r2SCAN+U predicts that F4Rb2V (space group I4/mmm) has an electron effective mass m_n* (density of states) of 0.52 mₑ, an effective density of states in the conduction band at room temperature of 9.4e+18 cm^-3, an energy separation to the next conduction band of the same spin of 1.22 eV, a valence-band density-of-states effective mass of 47 mₑ, an effective density of states in the valence band at room temperature of 8.1e+21 cm^-3 and a ΔE to next VB (same spin) of 0.00 eV.
r2SCAN+rVV10 gives MnNp2Se6Tl2 (space group C2/m) an electron effective mass m_n* (density of states) of 7.4 mₑ, an effective density of states in the conduction band at room temperature of 5e+20 cm^-3, an energy separation to the next conduction band of the same spin of 0.00 eV, a hole mass of 1.8 mₑ, a valence-band density-of-states effective mass of 3.4 mₑ and an effective density of states in the valence band at room temperature of 1.6e+20 cm^-3.
r²SCAN gives BaH6Pt (space group R-3m) an electron effective mass m_n* (density of states) of 1.3 mₑ, an effective density of states in the conduction band at room temperature of 3.8e+19 cm^-3, a splitting between the lowest and second-lowest conduction bands of 3.23 eV, a hole mass of 0.93 mₑ, a valence-band density-of-states effective mass of 1.4 mₑ and an effective density of states in the valence band at room temperature of 4.3e+19 cm^-3.
r²SCAN gives BaH6LaNa (space group P3) an electron effective mass m_n* (density of states) of 1.6 mₑ, an effective density of states in the conduction band at room temperature of 5.1e+19 cm^-3, a splitting between the lowest and second-lowest conduction bands of 0.69 eV, a hole mass of 2.2 mₑ, a valence-band density-of-states effective mass of 11 mₑ and an effective density of states in the valence band at room temperature of 8.9e+20 cm^-3.
r2SCAN+rVV10 gives As2KRbSn2 (space group P3m1) an electron effective mass m_n* (density of states) of 0.12 mₑ, an effective density of states in the conduction band at room temperature of 1e+18 cm^-3, a splitting between the lowest and second-lowest conduction bands of 0.57 eV, a hole mass of 0.39 mₑ, a valence-band density-of-states effective mass of 1.1 mₑ and an effective density of states in the valence band at room temperature of 3.1e+19 cm^-3.
r²SCAN gives K2O4PuSr (space group P2/m) an electron effective mass m_n* (density of states) of 5.3 mₑ, an effective density of states in the conduction band at room temperature of 3e+20 cm^-3, an energy separation to the next conduction band of the same spin of 0.02 eV, a hole mass of 20 mₑ, a valence-band density-of-states effective mass of 12 mₑ and an effective density of states in the valence band at room temperature of 1.1e+21 cm^-3.
r2SCAN+rVV10 predicts that C12H20N2O2 (space group C2/c) has an electron effective mass m_n* (density of states) of 8.0 mₑ, an effective density of states in the conduction band at room temperature of 5.7e+20 cm^-3, an energy separation to the next conduction band of the same spin of 0.00 eV, an energy of the opposite-spin conduction band minimum above the CBM of 2.49 eV, a hole mass of 33 mₑ and a valence-band density-of-states effective mass of 13 mₑ.
r2SCAN+U+rVV10 gives Cl2CoH6N2 (space group C2/m) an electron effective mass m_n* (density of states) of 22 mₑ, an effective density of states in the conduction band at room temperature of 2.6e+21 cm^-3, an energy separation to the next conduction band of the same spin of 0.00 eV, a hole mass of 5.6 mₑ, a valence-band density-of-states effective mass of 10 mₑ and an effective density of states in the valence band at room temperature of 8.5e+20 cm^-3.
r²SCAN predicts that BaCeBS4 (space group P21/m) has an electron effective mass m_n* (density of states) of 30 mₑ, an effective density of states in the conduction band at room temperature of 4.1e+21 cm^-3, an energy separation to the next conduction band of the same spin of 0.01 eV, a valence-band density-of-states effective mass of 26 mₑ, an effective density of states in the valence band at room temperature of 3.3e+21 cm^-3 and a ΔE to next VB (same spin) of 0.02 eV.
r²SCAN gives Bi2MoO6 (space group P4_2/mnm) an electron effective mass m_n* (density of states) of 1.2 mₑ, an effective density of states in the conduction band at room temperature of 3.1e+19 cm^-3, a splitting between the lowest and second-lowest conduction bands of 0.00 eV, a hole mass of 0.41 mₑ, a valence-band density-of-states effective mass of 0.63 mₑ and an effective density of states in the valence band at room temperature of 1.2e+19 cm^-3.
r2SCAN+rVV10 predicts that Ba3CaCl2P2 (space group Cm) has an electron effective mass m_n* (density of states) of 0.98 mₑ, an effective density of states in the conduction band at room temperature of 2.4e+19 cm^-3, a splitting between the lowest and second-lowest conduction bands of 0.57 eV, a hole mass of 6.2 mₑ, a valence-band density-of-states effective mass of 14 mₑ and an effective density of states in the valence band at room temperature of 1.3e+21 cm^-3.
r2SCAN+rVV10 gives C10H16MoN6 (space group P-1) an electron effective mass m_n* (density of states) of 3.0 mₑ, an effective density of states in the conduction band at room temperature of 1.3e+20 cm^-3, a splitting between the lowest and second-lowest conduction bands of 0.27 eV, a hole mass of 15 mₑ, a valence-band density-of-states effective mass of 9.6 mₑ and an effective density of states in the valence band at room temperature of 7.5e+20 cm^-3.
r2SCAN+U predicts that manganese sulfate (space group Pmn2_1) has an electron effective mass m_n* (density of states) of 0.54 mₑ, an effective density of states in the conduction band at room temperature of 1e+19 cm^-3, an energy separation to the next conduction band of the same spin of 0.34 eV, a hole mass of 6.7 mₑ, a valence-band density-of-states effective mass of 12 mₑ and an effective density of states in the valence band at room temperature of 1e+21 cm^-3.
r²SCAN gives Ca2CrN3 (space group P-1) an electron effective mass m_n* (density of states) of 3.1 mₑ, an effective density of states in the conduction band at room temperature of 1.4e+20 cm^-3, a splitting between the lowest and second-lowest conduction bands of 0.49 eV, a hole mass of 3.0 mₑ, a valence-band density-of-states effective mass of 4.2 mₑ and an effective density of states in the valence band at room temperature of 2.2e+20 cm^-3.
r2SCAN+U+rVV10 predicts that Br8CrNa3Tl3 (space group C2/m) has an electron effective mass m_n* (density of states) of 2.8 mₑ, an effective density of states in the conduction band at room temperature of 1.2e+20 cm^-3, an energy separation to the next conduction band of the same spin of 1.18 eV, an energy of the opposite-spin conduction band minimum above the CBM of 0.87 eV, a hole mass of 6.4 mₑ and a valence-band density-of-states effective mass of 3.3 mₑ.
r2SCAN+U gives Co2ZrGe4O12 (space group P4/nbm) an electron effective mass m_n* (density of states) of 0.47 mₑ, an effective density of states in the conduction band at room temperature of 8.1e+18 cm^-3, an energy separation to the next conduction band of the same spin of 0.29 eV, a hole mass of 2.9 mₑ, a valence-band density-of-states effective mass of 2.7 mₑ and an effective density of states in the valence band at room temperature of 1.1e+20 cm^-3.